DFT results

compound	case	method	remark	nuclear quadrupole coupling constant C_Q of ¹⁷O [MHz]
amorphous indium zinc oxide with an atomic In:Zn ratio of 1:5	O atom (bonded to 2 In and 1 Zn; 3.04 Å from the defect) at an O vacancy (charge +2; the missing O was bonded to 3 In and 2 Zn; nearest metals In at 2.5 Å, In at 2.5 Å, Zn at 2.5 Å, In at 2.6 Å and Zn at 2.7 Å)	HSE06 on r²SCAN geometries	such values missed their lab check; a learned potential made the glass	5.42